DFT-PBEsol run on HfTiMnAu [P4mm] finished: elastic stiffness coefficient c13 = 145.2 GPa, elastic stiffness coefficient c33 = 227.5 GPa, elastic stiffness coefficient c44 = 39.35 GPa, ν_VRH = 0.378, polycrystalline longitudinal sound velocity = 4.282 km s⁻¹, polycrystalline transverse sound velocity = 1.899 km s⁻¹
DFT-PBEsol run on RbBa2O6At [R-3, rhombohedral] finished: elastic stiffness coefficient c13 = 25.55 GPa, elastic stiffness coefficient c33 = 82.30 GPa, elastic stiffness coefficient c44 = 14.24 GPa, ν_VRH = 0.368, polycrystalline longitudinal sound velocity = 3.383 km s⁻¹, polycrystalline transverse sound velocity = 1.544 km s⁻¹
DFT-PBEsol run on Nb2In [I4/mmm, tetragonal] finished: elastic stiffness coefficient c13 = 101.2 GPa, elastic stiffness coefficient c33 = 191.8 GPa, elastic stiffness coefficient c44 = 85.41 GPa, isotropically averaged Drude plasma energy = 3.973 eV, Drude ħω_p (ab-plane component) = 4.573 eV, mean ρ_0 × λ over crystal directions = 12.21 10⁻¹⁶ Ω m²
DFT-HSE06 run on HgBe4S5 [I-4m2, tetragonal] finished: elastic stiffness coefficient c13 = 65.25 GPa, elastic stiffness coefficient c33 = 153.0 GPa, elastic stiffness coefficient c44 = 60.97 GPa, ν_VRH = 0.257, polycrystalline longitudinal sound velocity = 6.247 km s⁻¹, polycrystalline transverse sound velocity = 3.573 km s⁻¹
DFT-PBEsol run on B2Al2P3As [P3m1, trigonal] finished: elastic stiffness coefficient c13 = 44.43 GPa, elastic stiffness coefficient c33 = 284.7 GPa, elastic stiffness coefficient c44 = 52.09 GPa, ν_VRH = 0.231, theoretical Vickers hardness (H_v, empirical model) = 10.33 GPa, polycrystalline longitudinal sound velocity = 7.956 km s⁻¹
DFT (LDA) run on CaGeTe2 [P4/mmm] finished: elastic stiffness coefficient c13 = 11.16 GPa, elastic stiffness coefficient c33 = 140.5 GPa, elastic stiffness coefficient c44 = 15.24 GPa, ν_VRH = 0.260, polycrystalline longitudinal sound velocity = 4.150 km s⁻¹, polycrystalline transverse sound velocity = 2.362 km s⁻¹
DFT-PBEsol run on CsBe4As3 [P4/mmm, tetragonal] finished: elastic stiffness coefficient c13 = 24.06 GPa, elastic stiffness coefficient c33 = 76.70 GPa, elastic stiffness coefficient c44 = 34.77 GPa, ν_VRH = 0.204, polycrystalline longitudinal sound velocity = 4.689 km s⁻¹, polycrystalline transverse sound velocity = 2.859 km s⁻¹
DFT-PBEsol run on Hf2NbAu [P4/mmm, tetragonal] finished: elastic stiffness coefficient c13 = 125.8 GPa, elastic stiffness coefficient c33 = 170.5 GPa, elastic stiffness coefficient c44 = 74.64 GPa, ν_VRH = 0.381
DFT-PBEsol run on LuScSe2 [R3m] finished: elastic stiffness coefficient c13 = 70.22 GPa, elastic stiffness coefficient c33 = 144.1 GPa, elastic stiffness coefficient c44 = 71.43 GPa, isotropically averaged Drude plasma energy = 2.205 eV, c-axis Drude plasma frequency = 1.882 eV, mean ρ_0 × λ over crystal directions = 38.96 10⁻¹⁶ Ω m²
DFT-HSE06 run on BaSrS2O6 [R-3, rhombohedral] finished: elastic stiffness coefficient c13 = 41.13 GPa, elastic stiffness coefficient c33 = 47.33 GPa, elastic stiffness coefficient c44 = 17.64 GPa, ν_VRH = 0.355, polycrystalline longitudinal sound velocity = 4.268 km s⁻¹, polycrystalline transverse sound velocity = 2.022 km s⁻¹
DFT-PBEsol run on BaSrTe2 [R3m, rhombohedral] finished: elastic stiffness coefficient c13 = 21.13 GPa, elastic stiffness coefficient c33 = 67.57 GPa, elastic stiffness coefficient c44 = 21.87 GPa, ν_VRH = 0.275, polycrystalline longitudinal sound velocity = 3.316 km s⁻¹, polycrystalline transverse sound velocity = 1.848 km s⁻¹
DFT-PBEsol run on Ir2GaAl [P4/mmm, tetragonal] finished: elastic stiffness coefficient c13 = 223.2 GPa, elastic stiffness coefficient c33 = 292.3 GPa, elastic stiffness coefficient c44 = 104.8 GPa, isotropically averaged Drude plasma energy = 4.701 eV, Drude ħω_p (ab-plane component) = 4.850 eV, c-axis Drude plasma frequency = 4.388 eV
AM05 run on Cd2HgZnS4 [P3m1] finished: elastic stiffness coefficient c13 = 42.59 GPa, elastic stiffness coefficient c33 = 102.4 GPa, elastic stiffness coefficient c44 = 16.64 GPa, ν_VRH = 0.355, polycrystalline longitudinal sound velocity = 3.984 km s⁻¹, polycrystalline transverse sound velocity = 1.888 km s⁻¹
DFT-HSE06 run on Ir3Zn [P4/mmm, tetragonal] finished: elastic stiffness coefficient c13 = 198.4 GPa, elastic stiffness coefficient c33 = 370.4 GPa, elastic stiffness coefficient c44 = 134.5 GPa, ν_VRH = 0.277, polycrystalline longitudinal sound velocity = 4.988 km s⁻¹, polycrystalline transverse sound velocity = 2.769 km s⁻¹
DFT-PBEsol run on Fe2In3 [P-3m1, trigonal] finished: elastic stiffness coefficient c13 = 42.97 GPa, elastic stiffness coefficient c33 = 194.5 GPa, elastic stiffness coefficient c44 = 43.45 GPa, largest on-site spin moment = 2.252 μ_B, ν_VRH = 0.344, polycrystalline longitudinal sound velocity = 4.050 km s⁻¹
DFT-PBEsol run on BaH2CdO2Cl2 [P3m1] finished: elastic stiffness coefficient c13 = 30.04 GPa, elastic stiffness coefficient c33 = 57.88 GPa, elastic stiffness coefficient c44 = 12.59 GPa, ν_VRH = 0.417, polycrystalline longitudinal sound velocity = 3.490 km s⁻¹, polycrystalline transverse sound velocity = 1.320 km s⁻¹